According to r2SCAN, RhCoCl6 [R-3, #148] has a N(E) within ~0.2 eV of EF of 0.613 states/eV per atom, a spin polarisation of the electronic states near the Fermi level of -61.94 % and a max. atomic spin moment ms of 2.629 μ_B.
According to PBEsol, Cu3Co3Fe2 [P-4m2, #115] (+2% [110] uniaxial strain) has a N(E) within ~0.2 eV of EF of 0.698 states/eV per atom, a spin polarisation of the electronic states near the Fermi level of -52.40 %, a max. atomic spin moment ms of 2.657 μ_B, an elastic strain energy of 2.653 meV atom⁻¹ and a stress along the uniaxial loading direction (positive for tension) of 3.760 GPa.
At the PBEsol level, Al5IrHf2 [C2/m, #12] shows a N(E) within ~0.2 eV of EF of 0.445 states/eV per atom.
According to PBEsol, a freestanding sheet of TiTaS2Se2 has a N(E) within ~0.2 eV of EF of 0.744 states/eV per atom, a spin polarisation of the electronic states near the Fermi level of 7.30 % and a max. atomic spin moment ms of 0.132 μ_B.
At the OFR2 level, AgMn2Hf3 [P4/mmm, #123] (at a pressure of 5 GPa) shows a N(E) within ~0.2 eV of EF of 0.687 states/eV per atom.
According to vdW-DF3-opt2, Cd2Au3PdCa2 [P3m1, #156] has a N(E) within ~0.2 eV of EF of 0.371 states/eV per atom.
According to TPSS, PdFe2Ti3 [P4/mmm, #123] has a N(E) within ~0.2 eV of EF of 0.665 states/eV per atom.
At the r2SCAN level, SnZr3 [P63/mmc, #194] shows a N(E) within ~0.2 eV of EF of 0.796 states/eV per atom.
According to r2SCAN-L, PbFeSr2O6 [I4/m, #87] (remark: not the ground state) has a N(E) within ~0.2 eV of EF of 0.170 states/eV per atom, a spin polarisation of the electronic states near the Fermi level of -21.23 % and a max. atomic spin moment ms of 2.625 μ_B.
At the LDA level, RePd5 [Cmmm] shows a N(E) within ~0.2 eV of EF of 0.939 states/eV per atom.
According to SCAN+rVV10, BiSnPd2Au [P3m1, #156] has a N(E) within ~0.2 eV of EF of 0.462 states/eV per atom.
At the SCAN level, NiRhAl4 [P3m1] (remark: doubtful) shows a N(E) within ~0.2 eV of EF of 0.408 states/eV per atom.